| compound | symmetry | case | theory | remark | substitution energy [eV] |
|---|---|---|---|---|---|
| zincblende HgSe | - | chlorine substitutional on selenium, 1 of 16 replaced | GGA-PBEsol | doubtful | -0.25 |
| ScAlO₃ | #161 | tin substitutional on aluminum, 1 of 8 replaced | r2SCAN meta-GGA | - | 7.05 |
| AuGaAl | R-3m | Pt substituting for Au, 1 in 8 | GGA-PBEsol | doubtful | -1.14 |
| MgZn₂S₃ | #160 | aluminum substitutional on zinc (site 3 of 4), 1 of 16 replaced | r2SCAN meta-GGA | - | 1.27 |
| NiRuCuAl | #216 | iron substitutional on nickel, 1 of 8 replaced | GGA-PBE | - | -0.33 |
| TiTaSi₄ | #5 | tin substitutional on tantalum, 1 of 5 replaced | GGA-PBEsol | - | 4.31 |
| GaAlNAs | Pmm2 | Si substituting for N, 1 in 8 | GGA-PBE | - | 1.10 |
| BiSb3SeTe5 | R3m | Cl substituting for Se, 1 in 4 | r2SCAN+D3(BJ) | - | -0.20 |
| ordered Sn₀.₅Si₀.₅O₂ | #65 | indium substitutional on tin, 1 of 4 replaced | MACE-MPA-0 (machine-learned potential) | - | 1.09 |
| 3C-GaP | - | antimony substitutional on phosphorus, 1 of 16 replaced | GGA-PBEsol | - | 1.00 |
| ordered Ge₀.₅Si₀.₅C | #160 | aluminum substitutional on silicon, 1 of 7 replaced | GGA-PBE | - | 0.20 |
| Ba2NbZrO6 | P4/mmm | In substituting for Ba, 1 in 8 | MACE-MPA-0 (machine-learned potential) | - | 3.38 |
| HfSiO₄ | #141 | arsenic substitutional on oxygen, 1 of 24 replaced | r2SCAN meta-GGA | doubtful: it includes the strain energy of another functional's geometry | 9.95 |
| ordered Ge₀.₇₅Si₀.₂₅O₂ | #65 | nitrogen substitutional on oxygen (site 3 of 3), 1 of 16 replaced | GGA-PBE | - | 4.20 |
| SnPtS2Se2 | Pm | I substituting for Se (next to 1 Pt and 2 Sn), 1 in 8 | r2SCAN+D3(BJ) | - | 0.38 |
| ordered Hg₀.₂₅Zn₀.₇₅S | #115 | copper substitutional on mercury, at a (001) biaxial strain of +1.2% (ordered structure's axes), site fraction 1/4 | PET-OMat-S (machine-learned potential) | - | -0.07 |
| Sn₃S₅Se | #156 | phosphorus substitutional on sulfur (site 1 of 5), 1 of 20 replaced | PET-OMat-S (machine-learned potential) | doubtful: it includes the strain energy of another functional's geometry | 1.96 |
| Zr₂CN | #123 | boron substitutional on nitrogen, 1 of 8 replaced | GGA-PBE | - | 2.60 |
| LiSr₃SbO₆ | #167 | manganese substitutional on lithium, 1 of 4 replaced | GGA-PBE | - | 3.37 |
| InGaPAs | R3m | Al substituting for Ga, 1 in 7 | PET-OMAD-S (machine-learned potential) | - | -0.34 |
| rocksalt PbSe | - | tin substitutional on lead, 1 of 16 replaced | PET-OMat-S (machine-learned potential) | - | 0.28 |
| ordered Ti₂In₀.₅Al₀.₅C | #187 | nitrogen substitutional on carbon, 1 of 8 replaced | PET-MAD-S 1.6 (machine-learned potential) | - | -1.98 |
| MnS | #225 | iron substitutional on manganese, 1 of 16 replaced | GGA-PBEsol | not the ground state | 0.63 |
| TaMoS₂Te₂ | #187 | iodine substitutional on tellurium, 1 of 8 replaced | DFT-LDA | doubtful: it includes the strain energy of another functional's geometry | -0.40 |
| WSSe | #156 | phosphorus substitutional on selenium (site 1 of 4), 1 of 12 replaced | DFT-LDA | doubtful: it includes the strain energy of another functional's geometry | 1.00 |
| HfSiC₂ | #186 | antimony substitutional on silicon, at a (0001) biaxial strain of +0.8% (ordered structure's axes), site fraction 1/8 | GGA-PBE | doubtful: it includes the strain energy of another functional's geometry | 2.44 |
| α-AlF₃ | - | gallium substitutional on aluminum, 1 of 8 replaced | DFT-LDA | doubtful: it includes the strain energy of another functional's geometry | 4.03 |
| Zn2C | Pnnm | Li substituting for Zn, 1 in 16 | MACE-MPA-0 (machine-learned potential) | - | -0.90 |
| SnSi7 | P-43m | P substituting for Si (next to 4 Si), 1 in 28 | optB88-vdW | doubtful: it includes the strain energy of another functional's geometry | 0.47 |
| TiMoS₄ | #187 | phosphorus substitutional on sulfur (next to 3 Mo), 1 of 16 replaced | PBE+D3(BJ) | - | 1.71 |
| Al₃N₂As | #8 | tellurium substitutional on arsenic, 1 of 5 replaced | SevenNet-l3i5 (machine-learned potential) | - | 0.99 |
| TaMoS₂Se₂ | #187 | iron substitutional on tantalum, 1 of 4 replaced | DFT-LDA | doubtful: it includes the strain energy of another functional's geometry | 1.64 |